Relaxed structures from a DFT study of interstitial H in amorphous In-Ti oxide (In:Ti = 5:1)

They can include metastable forms and reference structures, such as a clean host or a free molecule. Learned potentials proposed many of the starting structures, and made any amorphous part.

A periodic cell (HIn50O95Ti10, charge -1), relaxed in HSE06:
156
Lattice="12.6806 0 0 0 12.6806 0 0 0 12.6806" pbc="T T T"
O 9.049 9.378 0.049
In 0.108 3.117 0.111
O 3.267 0.298 0.322
In 4.861 11.241 0.422
In 5.181 1.624 0.479
O 2.189 3.097 0.558
In 11.039 8.61 0.559
Ti 3.753 7.977 0.848
Ti 12.096 12.155 0.828
O 8.297 12.401 0.808
O 0.122 6.961 1.115
O 12.577 1.33 1.187
In 7.512 4.321 1.203
O 2.909 6.311 1.248
O 7.116 2.288 1.286
O 5.417 5.005 1.261
Ti 8.702 1.354 1.405
In 10.999 5.825 1.481
O 4.705 9.457 1.512
O 1.053 11.845 1.63
O 7.388 7.462 1.733
O 5.565 12.64 1.717
O 12.05 3.999 1.819
O 11.621 10.287 1.772
In 2.11 1.13 1.922
O 10.618 0.045 2.024
In 3.544 4.324 2.047
O 9.33 4.779 2.028
O 4.116 2.295 2.225
O 10.418 7.637 2.422
O 2.376 8.705 2.363
In 6.127 6.363 2.907
In 1.412 6.935 2.919
In 0.86 10.207 2.878
O 8.194 10.263 2.943
In 11.479 1.653 3.146
O 9.323 2.004 3.115
O 1.838 4.804 3.127
In 10.239 10.943 3.203
In 8.585 8.176 3.266
O 7.066 4.586 3.405
O 0.895 2.299 3.452
Ti 0.172 4.172 3.538
O 4.401 7.203 3.452
In 5.049 0.596 3.581
In 4.064 9.375 3.576
O 12.313 5.93 3.686
O 5.334 10.982 3.848
O 2.954 0.643 3.97
O 7.237 0.231 4.127
In 9.223 4.322 4.056
Ti 7.08 11.122 4.135
O 12.252 11.596 4.056
O 0.31 8.645 4.186
O 2.399 10.549 4.333
O 11.221 3.567 4.405
O 4.046 4.22 4.405
O 9.996 9.139 4.54
O 7.166 7.359 4.629
In 11.279 7.487 4.607
In 2.671 2.661 4.812
In 6.056 3.672 4.993
In 8.836 1.161 5.147
O 9.594 6.123 5.086
O 2.028 6.913 5.149
O 9.643 11.836 5.059
O 5.332 1.778 5.291
O 11.139 1.215 5.363
O 8.131 3.191 5.503
In 4.096 6.541 5.466
O 0.9 3.842 5.656
O 4.089 8.727 5.68
In 1.84 8.954 5.666
Ti 11.735 12.073 5.652
O 7.19 10.321 5.766
In 2.568 12.111 5.792
O 5.794 5.457 6.166
In 9.295 10.029 6.274
Ti 7.407 6.868 6.421
In 11.851 2.832 6.454
In 1.047 5.704 6.546
O 4.532 11.786 6.526
O 2.854 1.558 6.572
O 11.942 6.859 6.554
O 11.414 10.543 6.633
O 0.58 12.533 6.559
In 5.4 9.91 6.881
O 8.872 7.993 7.108
O 2.073 10.344 7.109
In 5.165 0.941 7.239
O 8.845 1.298 7.237
In 10.112 6.013 7.193
O 3.189 5.781 7.294
O 6.179 7.803 7.314
O 8.079 5.417 7.482
O 10.576 3.979 7.642
In 8.274 3.277 7.74
O 6.051 2.975 7.881
In 4.921 4.694 8.039
H 0.478 8.707 7.992
In 0.315 10.814 8.029
O 8.882 10.62 8.169
O 0.136 2.47 8.389
In 2.302 2.111 8.46
O 0.53 5.608 8.607
O 6.616 0.209 8.748
In 8.755 12.593 8.783
O 4.124 1.221 9.043
O 5.783 9.89 8.956
In 12.247 7.643 9.128
O 3.097 3.926 9.166
O 10.297 6.863 9.202
In 9.171 8.838 9.152
O 3.689 7.933 9.308
O 11.76 11.893 9.252
In 2.581 6.12 9.378
In 5.78 7.839 9.412
In 12.031 4.176 9.63
O 5.59 5.775 9.654
O 10.03 1.22 9.846
O 11.098 9.37 9.836
O 7.905 2.779 9.935
In 12.226 1.014 10
In 5.912 1.954 9.989
O 1.255 10.727 10.051
In 6.059 11.446 10.278
O 10.043 4.357 10.409
O 1.2 7.477 10.399
O 7.775 7.864 10.444
In 2.647 9.259 10.427
O 1.723 1.558 10.456
O 8.292 11.543 10.584
Ti 9.512 2.617 10.863
In 9.086 6.122 10.945
Ti 11.965 10.668 10.915
O 11.653 2.61 11.133
In 2.795 3.453 11.25
O 3.88 10.938 11.153
O 3.214 5.55 11.343
In 2.313 12.372 11.264
O 0.664 4.628 11.366
O 5.805 0.484 11.489
O 4.926 3.171 11.586
In 5.355 5.41 11.753
O 0.193 12.364 11.769
O 7.491 5.281 12.037
O 12.526 9.498 12.07
O 10.643 11.449 12.123
O 6.602 10.419 12.168
In 1.423 6.481 12.263
O 10.459 6.757 12.337
O 5.244 7.505 12.326
O 2.625 8.504 12.349
Ti 8.758 11.159 12.254
In 7.115 8.447 12.609
O 9.403 2.244 12.668

A periodic cell (HIn50O95Ti10, charge -1), relaxed in r2SCAN:
156
Lattice="12.6806 0 0 0 12.6806 0 0 0 12.6806" pbc="T T T"
In 0.106 3.17 0.097
O 3.313 0.296 0.367
In 4.94 11.244 0.445
In 5.229 1.653 0.463
In 11.014 8.645 0.499
O 8.967 9.444 0.461
O 2.203 3.111 0.568
Ti 12.136 12.241 0.826
Ti 3.778 8.016 0.866
O 8.279 12.369 0.889
O 0.106 7.046 1.057
O 12.593 1.367 1.152
In 7.534 4.329 1.196
O 5.416 5.008 1.242
O 2.868 6.353 1.237
O 7.156 2.287 1.284
Ti 8.747 1.32 1.433
In 10.987 5.852 1.465
O 4.775 9.473 1.56
O 7.401 7.325 1.663
O 11.658 10.304 1.709
O 1.091 11.877 1.673
O 5.662 12.657 1.712
O 12.034 4.02 1.809
In 2.102 1.168 1.899
In 3.542 4.359 1.998
O 9.353 4.757 2.038
O 10.63 0.095 2.097
O 4.166 2.329 2.22
O 10.424 7.65 2.424
O 2.386 8.765 2.379
In 6.13 6.332 2.92
In 1.378 6.954 2.875
In 0.838 10.207 2.876
O 8.074 10.35 2.987
O 1.826 4.768 3.093
In 8.541 8.271 3.097
In 10.192 10.955 3.141
In 11.498 1.628 3.248
O 9.319 2.008 3.196
O 0.876 2.286 3.449
O 7.073 4.544 3.403
O 4.408 7.238 3.397
In 5.042 0.698 3.517
Ti 0.15 4.191 3.53
In 4.041 9.392 3.617
O 12.255 5.93 3.668
O 2.942 0.681 3.898
O 5.178 11.102 3.92
In 9.219 4.302 4.068
O 0.262 8.603 4.122
O 12.237 11.546 4.073
O 7.153 0.314 4.231
Ti 6.958 11.198 4.16
O 4.073 4.293 4.373
O 11.208 3.527 4.456
O 9.918 9.181 4.473
O 2.309 10.51 4.482
O 7.191 7.392 4.558
In 11.188 7.503 4.58
In 2.666 2.743 4.785
In 6.064 3.646 5.005
O 2.038 6.828 5.003
O 9.653 11.865 5.045
In 8.853 1.161 5.18
O 9.55 6.098 5.157
O 5.15 1.812 5.317
In 4.094 6.487 5.396
O 11.326 1.136 5.475
O 8.113 3.188 5.546
O 0.903 3.87 5.632
O 4.028 8.7 5.7
In 1.757 8.834 5.658
Ti 11.755 11.963 5.697
In 2.567 12.228 5.66
O 7.087 10.381 5.789
O 5.845 5.46 6.132
In 9.18 10.044 6.237
Ti 7.458 6.839 6.336
O 2.654 1.554 6.505
In 11.872 2.863 6.484
In 1.057 5.74 6.504
O 11.956 6.933 6.547
O 11.263 10.458 6.636
O 4.303 11.687 6.707
O 0.727 11.987 6.682
In 5.352 9.845 6.921
O 8.887 8.01 7.062
In 5.145 0.873 7.22
O 3.204 5.728 7.22
O 8.93 1.328 7.258
In 10.139 6.066 7.258
O 6.235 7.812 7.253
O 8.103 5.431 7.527
O 1.401 8.852 7.64
O 10.636 4.027 7.704
In 8.292 3.299 7.771
O 6.062 2.942 7.866
In 4.944 4.679 8
In 0.148 10.457 8.09
O 8.794 10.638 8.169
O 0.147 2.404 8.394
In 2.296 2.107 8.45
O 0.54 5.624 8.574
O 6.574 0.198 8.655
In 8.727 12.62 8.794
In 12.415 7.727 8.931
O 4.092 1.198 9.007
O 5.747 9.85 8.992
O 3.11 3.919 9.146
In 9.118 8.815 9.123
O 3.857 7.805 9.214
In 2.604 6.094 9.317
O 10.286 6.977 9.263
O 11.746 11.732 9.321
In 5.913 7.74 9.354
In 12.032 4.184 9.617
O 5.703 5.669 9.632
O 10.144 1.172 9.812
O 7.951 2.684 9.916
In 12.293 0.956 10.01
In 5.906 1.969 9.954
O 1.576 10.705 10.009
In 6.043 11.471 10.244
O 1.35 7.53 10.324
O 10.05 4.326 10.43
In 2.985 9.17 10.391
O 1.751 1.559 10.488
O 7.734 7.824 10.486
O 9.778 9.955 10.724
H 0.928 10.346 10.665
O 8.126 11.99 10.714
Ti 9.569 2.553 10.869
In 9.082 6.1 10.913
Ti 11.331 10.828 10.963
O 11.698 2.596 11.113
In 2.804 3.47 11.243
O 3.999 10.931 11.177
O 0.679 4.667 11.344
O 3.242 5.564 11.327
In 2.409 12.395 11.291
O 5.691 0.505 11.451
O 4.94 3.184 11.567
O 12.289 9.503 11.647
In 5.371 5.411 11.733
O 0.207 12.3 11.733
O 7.497 5.25 12.017
O 6.671 10.397 12.125
In 1.435 6.556 12.202
Ti 8.65 11.138 12.237
O 10.395 6.787 12.346
O 5.22 7.527 12.325
O 2.633 8.612 12.369
O 10.537 11.737 12.367
In 7.155 8.399 12.587
O 9.473 2.186 12.677

A periodic cell (HIn50O95Ti10, charge -1), relaxed in HSE06:
156
Lattice="12.6806 0 0 0 12.6806 0 0 0 12.6806" pbc="T T T"
In 0.106 3.154 0.092
O 3.291 0.27 0.371
In 5.23 1.646 0.444
O 8.96 9.456 0.402
In 4.934 11.24 0.447
O 2.198 3.089 0.543
In 10.988 8.655 0.508
Ti 12.126 12.241 0.848
Ti 3.772 8.013 0.875
O 8.291 12.383 0.866
O 0.114 7.016 1.06
O 12.595 1.363 1.158
In 7.526 4.323 1.201
O 7.167 2.287 1.253
O 5.418 5.007 1.251
O 2.883 6.349 1.251
Ti 8.747 1.322 1.402
In 10.977 5.861 1.467
O 4.744 9.479 1.554
O 7.383 7.391 1.695
O 11.651 10.297 1.724
O 1.066 11.878 1.693
O 5.638 12.665 1.699
O 12.042 4.042 1.783
In 2.1 1.164 1.893
In 3.551 4.349 2.012
O 9.339 4.767 2.043
O 10.653 0.084 2.109
O 4.167 2.323 2.186
O 10.412 7.656 2.424
O 2.386 8.75 2.392
In 6.139 6.343 2.918
In 1.38 6.945 2.878
In 0.838 10.2 2.882
O 8.107 10.342 3.002
O 1.817 4.761 3.077
In 8.549 8.265 3.143
O 9.312 1.98 3.172
In 10.211 10.953 3.168
In 11.489 1.622 3.262
O 0.867 2.298 3.443
O 7.059 4.555 3.406
O 4.431 7.236 3.433
In 5.038 0.701 3.51
Ti 0.141 4.199 3.501
In 4.041 9.389 3.615
O 12.256 5.926 3.651
O 2.948 0.695 3.895
O 5.203 11.079 3.887
In 9.215 4.314 4.067
O 0.275 8.594 4.121
Ti 6.966 11.183 4.147
O 12.232 11.517 4.098
O 7.148 0.286 4.214
O 11.205 3.516 4.417
O 4.054 4.248 4.367
O 9.934 9.174 4.498
O 2.321 10.516 4.47
O 7.208 7.375 4.577
In 11.203 7.497 4.577
In 2.62 2.752 4.779
In 6.049 3.659 5.006
O 2.046 6.833 5.022
O 9.659 11.881 5.044
O 9.571 6.094 5.147
In 8.824 1.155 5.158
O 5.2 1.798 5.314
In 4.095 6.517 5.427
O 11.366 1.142 5.482
O 8.11 3.184 5.516
O 0.879 3.906 5.626
In 1.77 8.848 5.646
O 4.044 8.719 5.695
Ti 11.769 11.972 5.708
In 2.566 12.235 5.656
O 7.089 10.384 5.777
O 5.817 5.463 6.135
In 9.18 10.053 6.243
Ti 7.465 6.849 6.351
O 2.605 1.566 6.483
In 11.877 2.881 6.472
In 1.05 5.763 6.522
O 11.949 6.912 6.516
O 11.236 10.51 6.661
O 4.319 11.71 6.672
O 0.732 11.956 6.666
In 5.356 9.864 6.913
O 8.875 8.011 7.066
In 5.182 0.874 7.202
O 8.889 1.319 7.234
O 3.202 5.74 7.246
In 10.148 6.074 7.255
O 6.235 7.81 7.256
O 8.109 5.428 7.482
O 1.467 8.918 7.612
In 8.289 3.297 7.741
O 10.635 4.03 7.681
O 6.081 2.981 7.864
In 4.942 4.693 8.016
In 0.117 10.407 8.089
O 8.783 10.632 8.169
In 2.305 2.113 8.435
O 0.156 2.43 8.39
O 0.521 5.649 8.584
O 6.574 0.196 8.654
In 8.717 12.619 8.786
O 4.129 1.269 8.942
In 12.392 7.765 9.027
O 5.716 9.861 8.982
In 9.133 8.818 9.133
O 3.086 3.925 9.155
In 2.59 6.091 9.339
O 10.236 6.956 9.271
O 3.863 7.785 9.276
In 5.917 7.751 9.345
O 11.814 11.736 9.341
In 12.043 4.184 9.616
O 5.702 5.683 9.638
O 10.15 1.164 9.79
In 5.923 1.977 9.938
O 7.973 2.683 9.896
In 12.31 0.963 9.99
O 1.562 10.648 10.097
In 6.037 11.473 10.247
O 1.77 1.494 10.442
O 10.064 4.318 10.437
O 1.353 7.497 10.366
In 2.999 9.164 10.414
O 7.726 7.838 10.486
O 9.802 10.003 10.69
H 0.913 10.26 10.73
O 8.114 11.981 10.704
Ti 9.586 2.543 10.843
In 9.082 6.093 10.926
Ti 11.354 10.845 10.973
O 11.709 2.585 11.1
In 2.815 3.457 11.239
O 3.997 10.936 11.186
O 0.684 4.644 11.344
O 3.246 5.541 11.34
In 2.359 12.35 11.33
O 5.68 0.522 11.423
O 4.944 3.183 11.556
In 5.371 5.418 11.739
O 12.262 9.511 11.679
O 0.186 12.302 11.761
O 7.495 5.264 12.034
O 6.663 10.41 12.128
In 1.446 6.516 12.225
Ti 8.661 11.148 12.216
O 10.381 6.794 12.36
O 5.224 7.52 12.361
O 2.649 8.598 12.381
O 10.536 11.732 12.37
O 9.464 2.172 12.639
In 7.143 8.417 12.594

A periodic cell (HIn50O95Ti10, charge -1), relaxed in r2SCAN:
156
Lattice="12.6806 0 0 0 12.6806 0 0 0 12.6806" pbc="T T T"
In 12.675 3.36 0.005
In 5.06 1.582 0.327
O 9.104 9.264 0.282
In 5.004 10.961 0.305
O 9.032 2.465 0.394
O 2.017 3.465 0.704
O 8.166 12.365 0.697
In 11.1 8.623 0.762
Ti 12.073 12.271 0.784
O 12.373 1.486 0.947
Ti 3.74 7.984 0.913
In 7.57 4.154 1.228
O 0.073 7.067 1.234
O 5.382 4.985 1.326
O 6.775 2.18 1.448
O 2.868 6.396 1.421
O 4.62 12.533 1.466
O 4.809 9.361 1.624
In 2.051 1.335 1.651
In 11.015 5.83 1.702
O 1.088 12.098 1.685
Ti 8.297 1.124 1.776
O 7.31 7.447 1.828
O 11.735 10.375 1.799
O 11.933 3.934 1.947
O 10.485 0.111 2.044
O 3.969 2.273 2.079
In 3.497 4.364 2.107
O 9.256 4.933 2.17
O 10.385 7.68 2.547
O 2.416 8.848 2.469
In 11.327 1.89 2.898
O 8.125 10.265 2.867
In 0.928 10.363 2.918
In 6.084 6.262 2.984
In 1.433 7.025 3.045
O 7.215 0.295 3.195
In 10.25 11.022 3.222
O 9.229 2.093 3.279
O 1.822 4.82 3.316
In 8.512 8.213 3.307
In 5.041 0.694 3.362
O 0.782 2.29 3.401
O 7.059 4.479 3.473
Ti 0.159 4.176 3.681
O 12.273 5.977 3.737
O 4.485 7.301 3.681
In 4.108 9.482 3.682
O 5.324 11.198 3.904
O 3.007 0.763 3.978
Ti 7.181 11.274 4.027
O 12.173 11.582 4.073
In 9.159 4.42 4.178
O 0.286 8.711 4.187
O 4.146 3.992 4.295
O 2.35 10.614 4.549
O 11.145 3.649 4.572
O 9.975 9.274 4.564
O 7.199 7.278 4.683
In 11.264 7.572 4.683
In 2.574 2.72 4.761
O 9.007 11.931 4.863
In 6.07 3.546 5.074
O 2.096 6.971 5.19
In 8.925 1.286 5.309
O 5.853 1.454 5.286
O 9.625 6.208 5.252
O 11.175 1.195 5.397
O 7.092 10.28 5.639
O 8.194 3.245 5.705
O 0.867 3.833 5.68
In 4.243 6.801 5.732
Ti 12.01 12.245 5.684
In 2.858 12.304 5.705
In 1.706 8.984 5.784
O 3.963 8.938 5.85
O 5.802 5.354 6.209
In 9.162 10.144 6.245
O 3.158 1.725 6.549
In 11.693 2.917 6.542
Ti 7.443 6.886 6.487
In 1.15 5.712 6.557
O 0.935 12.283 6.579
O 12.014 7.012 6.687
O 11.175 11.029 6.686
In 5.493 9.927 6.938
O 4.447 11.759 6.907
O 8.782 8.095 7.172
In 5.337 0.935 7.311
O 3.248 5.8 7.336
In 10.135 6.161 7.346
O 6.017 7.736 7.272
O 9.276 1.464 7.452
O 8.092 5.501 7.634
O 0.961 9.212 7.666
In 8.394 3.378 7.904
O 10.604 4.149 7.919
O 6.178 2.918 7.958
In 4.947 4.614 8.079
O 8.723 10.722 8.096
In 0.132 11.076 8.22
O 0.127 2.512 8.275
In 2.273 2.155 8.364
O 0.662 5.624 8.6
O 6.905 0.273 8.794
In 12.408 7.8 8.849
In 9.263 12.559 8.852
O 5.922 9.865 8.973
O 4.241 1.265 9.176
O 3.188 3.868 9.197
O 1.641 0.371 9.269
O 10.39 7.021 9.292
In 9.197 9.014 9.27
O 11.399 12.284 9.311
In 2.672 6.124 9.428
O 3.716 7.988 9.358
O 11.293 9.599 9.44
In 5.787 7.825 9.456
In 12.186 4.181 9.631
O 5.486 5.761 9.727
In 6.156 1.963 10.026
O 8.059 3.109 10.076
O 1.042 10.602 10.086
In 12.538 1.107 10.169
In 6.536 11.369 10.204
O 1.206 7.531 10.319
O 7.763 7.818 10.466
In 2.558 9.259 10.475
O 8.624 10.78 10.53
In 3.23 12.662 10.553
O 9.091 0.667 10.804
O 0.957 2.836 10.784
In 8.937 5.961 10.756
O 11.079 2.698 10.864
Ti 12.024 10.62 10.948
O 3.884 10.817 11.162
Ti 9.297 2.32 11.267
O 5.74 0.309 11.392
In 2.919 3.32 11.372
O 3.016 5.484 11.447
O 5.116 3.216 11.546
O 12.453 5.181 11.608
In 5.32 5.41 11.839
O 0.114 12.347 11.776
H 11.196 6.224 11.936
O 12.36 9.252 11.957
O 6.723 10.261 12.128
O 3.026 1.262 12.187
O 7.457 5.428 12.206
In 1.307 6.611 12.277
O 5.169 7.507 12.347
Ti 8.858 10.997 12.328
O 10.67 11.337 12.28
O 10.404 6.64 12.385
O 2.536 8.515 12.432
In 7.197 8.22 12.603

A periodic cell (HIn50O95Ti10, charge -1), relaxed in HSE06:
156
Lattice="12.6806 0 0 0 12.6806 0 0 0 12.6806" pbc="T T T"
In 5.042 1.578 0.326
O 9.102 9.262 0.294
In 5.011 10.935 0.31
O 9.032 2.425 0.369
O 2.028 3.487 0.683
O 8.204 12.358 0.725
In 11.105 8.624 0.775
Ti 12.079 12.254 0.804
O 12.433 1.506 0.921
Ti 3.737 7.979 0.907
In 7.549 4.176 1.249
O 0.095 7.052 1.244
O 6.769 2.199 1.42
O 5.354 4.984 1.36
O 2.903 6.414 1.446
O 4.677 12.523 1.448
In 2.003 1.359 1.593
O 4.768 9.36 1.628
In 11.004 5.835 1.711
O 1.077 12.094 1.684
Ti 8.261 1.142 1.755
O 7.301 7.48 1.829
O 11.736 10.364 1.83
O 11.944 3.95 1.918
O 10.594 0.103 2.035
O 3.919 2.23 2.069
In 3.489 4.344 2.115
O 9.27 4.878 2.18
O 2.402 8.853 2.488
O 10.379 7.676 2.559
In 11.317 1.964 2.786
O 8.148 10.298 2.895
In 0.925 10.37 2.94
In 6.081 6.294 2.978
In 1.427 7.032 3.038
O 7.173 0.307 3.196
O 9.237 2.021 3.239
O 1.804 4.849 3.28
In 8.514 8.248 3.288
In 10.277 11.044 3.251
In 4.996 0.652 3.366
O 0.794 2.32 3.386
O 7.05 4.511 3.482
Ti 0.179 4.191 3.673
O 12.252 5.962 3.727
O 4.525 7.326 3.746
In 4.093 9.475 3.691
O 5.34 11.161 3.887
O 2.996 0.714 4.011
Ti 7.184 11.306 4.022
O 12.184 11.596 4.106
In 9.159 4.433 4.194
O 0.282 8.7 4.19
O 4.112 3.933 4.254
O 11.14 3.586 4.518
O 9.972 9.276 4.574
O 2.339 10.605 4.569
In 2.565 2.669 4.745
O 7.24 7.281 4.67
In 11.26 7.567 4.677
O 9.021 11.953 4.849
In 6.044 3.545 5.046
O 2.107 6.978 5.199
In 9.003 1.297 5.313
O 5.766 1.479 5.285
O 9.653 6.192 5.255
O 11.199 1.179 5.548
O 0.864 3.878 5.643
O 8.191 3.218 5.663
O 7.09 10.364 5.667
Ti 12.023 12.226 5.724
In 2.836 12.29 5.743
In 4.252 6.84 5.784
In 1.692 8.977 5.778
O 3.947 8.965 5.877
O 5.739 5.314 6.201
In 9.142 10.15 6.243
In 11.743 2.952 6.523
Ti 7.464 6.902 6.465
O 3.077 1.72 6.552
In 1.161 5.727 6.564
O 12.031 6.974 6.644
O 0.932 12.214 6.625
O 11.173 10.996 6.672
In 5.492 9.944 6.935
O 4.452 11.774 6.897
O 8.726 8.101 7.124
O 5.998 7.718 7.239
In 5.349 0.932 7.308
In 10.144 6.151 7.339
O 3.237 5.829 7.365
O 9.171 1.444 7.456
O 8.093 5.484 7.548
O 0.927 9.192 7.647
In 8.371 3.372 7.886
O 10.606 4.138 7.868
O 6.164 2.92 7.957
In 4.943 4.617 8.086
O 8.797 10.693 8.124
In 0.071 11.027 8.243
O 0.153 2.566 8.265
In 2.273 2.173 8.379
O 0.661 5.629 8.601
O 6.883 0.233 8.797
In 12.427 7.809 8.829
In 9.269 12.557 8.849
O 5.922 9.862 8.959
O 4.256 1.265 9.158
O 3.198 3.873 9.195
O 10.448 7.165 9.152
O 1.669 0.428 9.325
In 9.231 9.001 9.303
O 11.413 12.343 9.256
In 2.673 6.142 9.438
In 5.803 7.817 9.423
O 3.731 7.992 9.401
O 11.329 9.648 9.508
In 12.171 4.187 9.63
O 5.475 5.764 9.731
In 6.147 1.937 10.02
O 8.024 3.011 10.059
O 1.064 10.616 10.08
In 12.551 1.111 10.181
In 6.546 11.346 10.211
O 1.206 7.545 10.308
O 7.758 7.802 10.447
In 2.565 9.269 10.49
O 8.62 10.763 10.561
In 3.264 12.676 10.556
In 8.917 5.791 10.736
O 9.132 0.652 10.795
O 11.082 2.679 10.84
O 0.957 2.858 10.783
Ti 12.068 10.617 10.994
Ti 9.305 2.297 11.248
O 3.876 10.831 11.181
O 5.731 0.308 11.38
In 2.917 3.333 11.364
O 3 5.493 11.443
O 5.094 3.216 11.553
O 12.455 5.192 11.593
O 0.088 12.351 11.784
In 5.304 5.414 11.854
H 11.177 6.273 11.963
O 12.409 9.282 12.015
O 6.722 10.241 12.134
O 3.025 1.272 12.179
O 7.401 5.449 12.266
In 1.294 6.629 12.265
Ti 8.869 10.98 12.343
O 10.676 11.305 12.3
O 5.168 7.496 12.382
O 2.538 8.495 12.424
O 10.426 6.69 12.454
In 7.221 8.177 12.568
In 0.014 3.392 12.664

A periodic cell (In50O95Ti10), relaxed in r2SCAN:
155
Lattice="12.6806 0 0 0 12.6806 0 0 0 12.6806" pbc="T T T"
In 0.03 3.303 0.006
In 7.099 8.373 0.003
In 5.03 1.58 0.321
O 8.972 9.416 0.282
In 4.846 10.971 0.3
O 8.979 2.459 0.374
O 2.035 3.412 0.709
In 10.958 8.639 0.732
Ti 12.032 12.275 0.727
O 8.068 12.38 0.698
O 12.242 1.473 0.913
Ti 3.706 7.933 0.855
In 7.573 4.13 1.211
O 5.431 4.975 1.272
O 0.081 7.012 1.263
O 6.738 2.165 1.472
In 10.955 5.812 1.464
O 2.941 6.369 1.453
O 4.484 12.534 1.476
O 4.8 9.308 1.56
In 2.099 1.276 1.703
O 1.038 12.091 1.651
Ti 8.27 1.128 1.784
O 7.3 7.399 1.804
O 11.669 10.362 1.757
O 11.943 3.986 1.914
O 10.404 0.095 2.025
O 4.004 2.283 2.08
In 3.512 4.349 2.08
O 9.257 4.897 2.136
O 2.395 8.825 2.422
O 10.401 7.609 2.564
In 11.302 1.844 2.909
O 8.084 10.186 2.87
In 0.868 10.328 2.873
In 6.062 6.247 2.986
In 1.427 6.994 3.037
O 7.204 0.269 3.226
In 10.188 10.995 3.174
O 9.194 2.09 3.268
O 1.841 4.765 3.301
In 8.519 8.131 3.307
In 5.056 0.69 3.355
O 0.756 2.249 3.369
O 7.05 4.481 3.459
Ti 0.128 4.182 3.612
In 4.074 9.459 3.648
O 4.49 7.301 3.707
O 3.003 0.785 3.938
O 12.362 5.95 3.91
O 5.295 11.167 3.873
Ti 7.154 11.207 4.023
O 12.11 11.551 4.028
In 9.165 4.393 4.145
O 0.266 8.7 4.177
O 4.149 3.996 4.293
O 11.143 3.591 4.505
O 2.316 10.602 4.496
O 9.956 9.229 4.552
In 2.547 2.744 4.74
O 7.198 7.243 4.707
In 11.247 7.54 4.67
O 8.987 11.876 4.842
In 6.059 3.539 5.057
O 2.07 6.981 5.204
In 8.834 1.236 5.272
O 5.814 1.447 5.287
O 9.614 6.169 5.251
O 11.094 1.155 5.387
O 7.072 10.198 5.611
Ti 11.943 12.207 5.64
In 2.832 12.295 5.636
O 8.155 3.223 5.664
O 0.855 3.8 5.681
In 4.204 6.811 5.743
O 3.926 8.945 5.848
In 1.665 9.003 5.778
O 5.785 5.364 6.207
In 9.183 10.105 6.222
O 3.105 1.721 6.54
In 11.696 2.871 6.479
In 1.091 5.7 6.512
Ti 7.374 6.821 6.509
O 0.898 12.322 6.472
O 11.185 10.985 6.697
O 11.925 7.021 6.76
In 5.473 9.918 6.923
O 4.392 11.737 6.88
In 5.218 0.938 7.3
O 3.216 5.785 7.323
O 5.996 7.721 7.295
O 8.815 8.024 7.312
O 9.114 1.376 7.411
In 10.07 6.069 7.35
O 8.023 5.445 7.642
O 0.888 9.249 7.652
O 10.494 4.02 7.76
O 6.073 2.9 7.937
In 8.332 3.313 7.853
O 8.583 10.795 7.976
In 4.88 4.604 8.055
In 0.215 11.201 8.187
In 2.165 2.151 8.347
O 0.042 2.516 8.278
O 0.644 5.574 8.553
O 6.75 0.272 8.787
In 12.31 7.774 8.823
In 9.133 12.555 8.862
O 5.955 9.813 8.961
O 1.474 0.284 9.162
O 4.086 1.23 9.198
O 3.133 3.846 9.18
In 8.893 9.164 9.227
O 3.635 7.976 9.337
O 11.304 12.184 9.301
In 2.603 6.088 9.416
O 10.569 6.225 9.462
In 5.698 7.802 9.497
In 12.001 4.306 9.62
O 11.006 9.321 9.551
O 5.424 5.745 9.708
In 6.04 1.969 10
O 7.993 3.026 10.005
In 12.374 1.119 10.105
O 0.89 10.507 10.051
In 6.322 11.404 10.199
O 1.103 7.507 10.276
In 2.457 9.228 10.448
O 7.739 7.836 10.481
O 8.445 10.872 10.461
In 2.995 12.663 10.555
O 10.942 2.742 10.725
O 9.072 0.626 10.837
O 0.911 2.729 10.773
Ti 11.881 10.558 10.903
In 9.062 6.2 10.969
O 3.784 10.839 11.101
Ti 9.209 2.306 11.236
O 5.733 0.368 11.413
In 2.861 3.315 11.351
O 2.921 5.48 11.438
O 5.055 3.222 11.53
O 12.408 5.077 11.65
O 0.05 12.336 11.716
In 5.374 5.375 11.8
O 7.552 5.232 12.047
O 12.306 9.281 11.983
O 6.57 10.325 12.094
O 2.987 1.237 12.194
In 1.159 6.583 12.218
O 10.595 11.355 12.219
O 5.184 7.479 12.251
Ti 8.778 11.119 12.261
O 2.486 8.441 12.381
O 10.209 6.866 12.504
